First-principles data

Task: estimate the ωB97M-V/SMD//B3LYP-D4 with no outer waters result for aqueous [WO(C4H4O6)(OH)2(H2O)] (distorted octahedral, singlet, ligand bound by 1 alcohol O and 1 carboxyl O, protonated at alcohol O and carboxyl O; ligand, in any protonation state: L-tartrate).
Answer: Wiberg bond order from W to the ligand's alcohol O 0.77, WBI of the W–O bond to the ligand's carboxyl group 0.51, W–O(oxo) WBI 1.81, lowest W–hydroxide bond order (Wiberg) 0.90, max. WBI(W–OH) 0.92 and W–O(water) Wiberg bond order 0.20

Task: estimate the ωB97M-V/SMD//B3LYP-D4 with no outer waters result for the [WO₂(C₆H₆O₇)(OH)]⁻ anion in water (distorted octahedral, singlet, ligand bound by 1 alcohol O and 2 carboxyl O, protonated at carboxyl O ×2; ligand, in any protonation state: citrate).
Answer: Wiberg bond order from W to the ligand's alcohol O 0.70, WBI_min(W–O_carboxyl) 0.15, maximum W–O(carboxyl) Wiberg bond index (WBI) 0.32, lowest W–oxo Wiberg bond index 1.61, highest Wiberg bond index between tungsten and an oxo oxygen 1.62 and W–OH Wiberg bond index 0.78